Computed values

DFT-r2SCAN gives amorphous Al<sub>2</sub>O<sub>3</sub> with one added Pb atom (charge 0, mean over cells' lowest sites) (remark: this method missed its lab check; a learned potential made the glass; charge or spin leaves the guest in some cells) a nearest-neighbour distance from Pb of 2.37 Å.
DFT-r2SCAN predicts that amorphous InGaZnO<sub>4</sub> with one added Pb atom (charge +4, mean over cells' lowest sites) (remark: this method missed its lab check; a learned potential made the glass) has a nearest-neighbour distance from Pb of 2.10 Å.